crystal; space group; system; theory; remark; result
Mn2AlSi; P4/mmm; (110) surface, 8.1 Å film; r²SCAN; -; total magnetic moment per atom 1.31 μB/atom
tetragonal CaAu2GaAl; I-4m2, No. 119; (100) surface plane, t_film = 4.1 Å; GGA-PBEsol; -; E_vac − EF 3.87 eV
orthorhombic Zr2TiSiO8; Cmm2, No. 35; neutral Zr vacancy (site 2 of 2), calculated in a cell of 48 atoms; r²SCAN; -; largest single-site spin moment (m_max) 0.709 Bohr magnetons
tetragonal CuIn2AsTe2; I-4m2, No. 119; (100) surface plane, t_film = 4.4 Å; r²SCAN; -; surface energy σ 0.37 J/m2
PdSnSe2; -; (11-20) film, about 8 Å thick (on the ordered crystal's own axes); r²SCAN; -; calculated band-gap energy 0.00 eV
tetragonal Cu8Al; I4/mmm, No. 139; (100) surface plane, t_film = 7.6 Å; r²SCAN; -; E_vac − EF 4.49 eV
tetragonal RuPtNi2Al4; P4mm, No. 99; (110) surface plane, t_film = 4.2 Å; r2SCAN+rVV10; -; surface energy σ 2.06 J/m2
orthorhombic MoPO4; Cmcm, No. 63; substitutional vanadium on the Mo site, 1 in every 8 substituted; N12; "not the ground state; doubtful: the moment doesn't fit the electron count, so bands are partly filled on this k-mesh"; "net spin magnetic moment per cell 18.37 Bohr magnetons; largest single-site spin moment (m_max) 2.473 Bohr magnetons"
monoclinic SrZrGe2O7; C2, No. 5; -; HSE; -; "calculated maximum bandgap in the neighbourhood of the Fermi energy 5.852 eV; calculated HOMO-LUMO gap 5.852 eV"
orthorhombic Co10NiPtAl4; Imm2, No. 44; -; r²SCAN; -; total magnetic moment per atom 0.95 μB/atom
monoclinic KH4F5; C2/c, No. 15; -; HSE; -; "calculated maximum bandgap in the neighbourhood of the Fermi energy 9.793 eV; calculated HOMO-LUMO gap 9.793 eV"
rhombohedral Y4Cu2ZnGa; R-3m, No. 166; neutral Ga antisite on the Y site (next to 4 Cu, 1 Ga and 3 Zn), 32 atoms per supercell, pure elements as reference; GGA-PBEsol; -; E_f 0.50 eV
monoclinic ScGa3Al2N6; P2, No. 3; -; GGA-PBEsol; doubtful: it relaxed to a cell whose proportions differ from the given one's by over 8%; median of the energy distribution of optical transitions 6.735 eV
tetragonal SrCuGaSi2; I-4m2, No. 119; (100) surface plane, t_film = 6.4 Å; GGA-PBEsol; -; electronic density of states near the Fermi level (within about 0.2 eV) 0.375 states/eV per atom
tetragonal Ca2Ni3AgSb4; P-4m2, No. 115; -; r²SCAN; -; electronic density of states near the Fermi level (within about 0.4 eV) 0.461 states/eV per atom
trigonal AuAg; P-3m1, No. 164; neutral Au antisite on the Ag site, calculated in a cell of 36 atoms; r²SCAN; doubtful; electronic density of states near the Fermi level (within about 0.4 eV) 0.322 states/eV per atom